First-principles data

Formula  Case  Method  Remark  Initial-state zinc 1s core-electron binding energy minus its mean value in the film without defects [eV]  Zn 1s binding energy shift without final-state effects, relative to the same atom in the absence of the defect [eV]
low-density amorphous InGaZnO₄ (4.75 g/cm³)  Zn atom (bonded to 4 O; 3.90 Å from the defect) at interstitial H (charge +1; as a hydroxyl; nearest metals In at 2.6 Å, In at 2.7 Å, Zn at 3.0 Å, Zn at 3.6 Å and Zn at 3.8 Å)  r2SCAN  not checked against measurements; a learned potential made the glass; without the cell's charged background, about 0.2 eV higher per unit of positive charge; with the core hole its sign may differ  -0.90  -0.06